Q: What does PBE give for ordered Ga₀.₅Al₀.₅N (space group P3m1, No. 156)?
A: The directionally averaged hole effective mass (harmonic mean) is 0.611 m₀.

Q: What does PBEsol give for defect chalcopyrite ZnGa₂S₄ (under uniaxial strain of +1% in the [100] direction)?
A: The directionally averaged hole effective mass (harmonic mean) is 0.540 m₀, the energy relative to the unstrained structure is 0.258 meV atom⁻¹ and the tension-positive uniaxial stress is 0.492 GPa.